Simulation summary

| Compound | Space group | Case | Method | Remark | Formation energy [eV] |
|---|---|---|---|---|---|
| ordered TiNbGe3.5Si0.5 | C2 | neutral Nb monovacancy (VNb) (next to 8 Ge and 2 Si), 24-atom cell, chemical potentials of the pure elements | DFT (LDA) | doubtful: it includes the strain energy of another functional's geometry | 2.84 |
| Mg3MoO6 | R3 | neutral Mg monovacancy (VMg) (site 3 of 3), 70-atom cell, chemical potentials of the pure elements | DFT (LDA) | doubtful: it includes the strain energy of another functional's geometry | 8.47 |
| Li2CrCl4 | C2/c | neutral interstitial O atom (O_i), 28-atom cell, chemical potentials of the pure elements | DFT-PBEsol | not the ground state | -1.16 |
| Ca4Au5In | P4/mmm | neutral In monovacancy (VIn), 40-atom cell, chemical potentials of the pure elements | MACE-MPA-0 (machine-learned potential) | - | 0.80 |
| ordered CsSrP0.5As0.5 | P4mm | neutral antisite P on the As sublattice (PAs), 24-atom cell, chemical potentials of the pure elements | DFT-r2SCAN | - | 0.28 |
| WMo2S6 | Cm | neutral antisite S on the Mo sublattice (SMo), 36-atom cell, chemical potentials of the pure elements | r2SCAN+D3(BJ)-ATM | doubtful: it includes the strain energy of another functional's geometry | 6.39 |
| ordered TiPdAuIn0.5Al0.5 | P-4m2 | neutral Al monovacancy (VAl), 32-atom cell, chemical potentials of the pure elements | SevenNet-0 (machine-learned potential) | - | 1.32 |
| ordered Hf0.5Ti0.5As0.5P0.5 | P63mc | neutral Ti monovacancy (VTi), 32-atom cell, chemical potentials of the pure elements | MACE-MPA-0 (machine-learned potential) | - | 2.56 |
| HfSbTe | C2/m | neutral Hf monovacancy (VHf), 30-atom cell, chemical potentials of the pure elements | DFT-HSE06 | doubtful: it includes the strain energy of another functional's geometry | 4.00 |
| ScHfTaO6 | P42nm | neutral Sc monovacancy (VSc), 36-atom cell, chemical potentials of the pure elements | r2SCAN+D3(BJ) | doubtful: it includes the strain energy of another functional's geometry | 15.33 |
| ordered Cd0.5Zn0.5Se0.5Te0.5 | I212121 | neutral antisite Zn on the Cd sublattice (ZnCd) (site 2 of 2), 32-atom cell, chemical potentials of the pure elements | r2SCAN+SOC | doubtful: it includes the strain energy of another functional's geometry | 0.01 |
| ordered Hg0.5Zn0.5Se0.5Te0.5 | Pm | neutral Te monovacancy (VTe) (next to 2 Hg and 2 Zn), 24-atom cell, chemical potentials of the pure elements | DFT-r2SCAN | - | 1.74 |